Calculated properties

La3Ru2Cu4 [C2/m]
functional: r²SCAN
interband ε2 (0.5 eV): 47
interband ε2 (0.75 eV): 33
interband ε2 (1 eV): 32
interband ε2 (1.25 eV): 32
interband ε2 (1.5 eV): 34
interband ε2 (2 eV): 27

Ti4Mn3Ir [Pmmm]
functional: r²SCAN
interband ε2 (3 eV): 24
interband ε2 (5 eV): 13

SrRhPtGa2 [I-4m2]
functional: r²SCAN
interband ε2 (0.5 eV): 44
interband ε2 (0.75 eV): 29
interband ε2 (1 eV): 26
interband ε2 (1.25 eV): 21
interband ε2 (1.5 eV): 23
interband ε2 (2 eV): 21

LaAg2In3 [C2/m]
functional: r²SCAN
interband ε2 (0.5 eV): 74
interband ε2 (0.75 eV): 56
interband ε2 (1 eV): 51
interband ε2 (1.25 eV): 38
interband ε2 (1.5 eV): 32
interband ε2 (2 eV): 23

PuAuBi2 [P4/nmm]
functional: r2SCAN+rVV10
interband ε2 (3 eV): 15
interband ε2 (5 eV): 8.5

Ta5Nb2W5 [C2/m]
functional: r²SCAN
interband ε2 (3 eV): 19
interband ε2 (5 eV): 18

Ti3TaAl2C2 [P3m1]
functional: r²SCAN
interband ε2 (0.5 eV): 38
interband ε2 (0.75 eV): 32
interband ε2 (1 eV): 28
interband ε2 (1.25 eV): 24
interband ε2 (1.5 eV): 20
interband ε2 (2 eV): 14

NbW6Mo [Cmmm]
functional: r²SCAN
interband ε2 (0.5 eV): 22
interband ε2 (0.75 eV): 22
interband ε2 (1 eV): 25
interband ε2 (1.25 eV): 31
interband ε2 (1.5 eV): 31
interband ε2 (2 eV): 25

Mg3PdAu [Cmcm]
functional: r²SCAN
interband ε2 (0.5 eV): 103
interband ε2 (0.75 eV): 64
interband ε2 (1 eV): 28
interband ε2 (1.25 eV): 16
interband ε2 (1.5 eV): 11
interband ε2 (2 eV): 12

NbPd2Pt2 [C2/m]
functional: r²SCAN
interband ε2 (0.5 eV): 85
interband ε2 (0.75 eV): 67
interband ε2 (1 eV): 47
interband ε2 (1.25 eV): 30
interband ε2 (1.5 eV): 23
interband ε2 (2 eV): 37

CaRh3GeSi [P-6m2]
functional: r²SCAN
interband ε2 (3 eV): 7.6
interband ε2 (5 eV): 6.5

Ca2ZrPt4Ge3 [P-4m2]
functional: r²SCAN
interband ε2 (0.5 eV): 58
interband ε2 (0.75 eV): 33
interband ε2 (1 eV): 24
interband ε2 (1.25 eV): 18
interband ε2 (1.5 eV): 17
interband ε2 (2 eV): 15

Au5Sb [C2/m]
functional: r²SCAN
interband ε2 (3 eV): 10
interband ε2 (5 eV): 5.8

MgMo4Rh5 [P4/mmm]
functional: r²SCAN
interband ε2 (0.5 eV): 52
interband ε2 (0.75 eV): 40
interband ε2 (1 eV): 49
interband ε2 (1.25 eV): 50
interband ε2 (1.5 eV): 46
interband ε2 (2 eV): 41

SrRu2Al9 [P6/mmm]
functional: r²SCAN
interband ε2 (3 eV): 18
interband ε2 (5 eV): 8.6

Y3SnS2 [P-3m1]
functional: r²SCAN
interband ε2 (3 eV): 5.7
interband ε2 (5 eV): 5.6

La2Rh2Au [P4/mbm]
functional: r²SCAN
interband ε2 (0.5 eV): 38
interband ε2 (0.75 eV): 28
interband ε2 (1 eV): 32
interband ε2 (1.25 eV): 29
interband ε2 (1.5 eV): 29
interband ε2 (2 eV): 25

La4SnBi2Se [P2/m]
functional: r2SCAN+rVV10
interband ε2 (0.5 eV): 24
interband ε2 (0.75 eV): 17
interband ε2 (1 eV): 13
interband ε2 (1.25 eV): 12
interband ε2 (1.5 eV): 11
interband ε2 (2 eV): 8.7

Po [Pm-3m]
functional: r2SCAN+rVV10
interband ε2 (0.5 eV): 9.9
interband ε2 (0.75 eV): 2.6
interband ε2 (1 eV): 1.1
interband ε2 (1.25 eV): 0.55
interband ε2 (1.5 eV): 0.32
interband ε2 (2 eV): 0.14

CuGaAl [P42/mmc]
functional: r²SCAN
interband ε2 (0.5 eV): 56
interband ε2 (0.75 eV): 24
interband ε2 (1 eV): 11
interband ε2 (1.25 eV): 8.9
interband ε2 (1.5 eV): 9.5
interband ε2 (2 eV): 20

Ca3Mg7Ir4 [C2/m]
functional: r²SCAN
interband ε2 (0.5 eV): 78
interband ε2 (0.75 eV): 51
interband ε2 (1 eV): 34
interband ε2 (1.25 eV): 31
interband ε2 (1.5 eV): 24
interband ε2 (2 eV): 19

La6SiAs2Se3 [C2/m]
functional: r2SCAN+rVV10
interband ε2 (3 eV): 7.3
interband ε2 (5 eV): 7.8

La2RhIrAs2O2 [P-4m2]
functional: r²SCAN
interband ε2 (0.5 eV): 7.1
interband ε2 (0.75 eV): 5.8
interband ε2 (1 eV): 6.3
interband ε2 (1.25 eV): 6.0
interband ε2 (1.5 eV): 5.6
interband ε2 (2 eV): 5.1

MgPt5Si [P4/mmm]
functional: r²SCAN
interband ε2 (3 eV): 15
interband ε2 (5 eV): 6.4